| crystal | space group | method | ΔHf [eV atom⁻¹] |
|---|---|---|---|
| orthorhombic VSe2 | Fmm2, orthorhombic | r²SCAN+rVV10 | -0.8 |
| tetragonal SnRu5Sc4 | P4/mmm, tetragonal | r2SCAN meta-GGA | -0.5 |
| monoclinic AuNaS3 | C2/c, monoclinic | r2SCAN meta-GGA | -0.4 |
| orthorhombic Y5AsSe4 | Immm, orthorhombic | r2SCAN meta-GGA | -2.0 |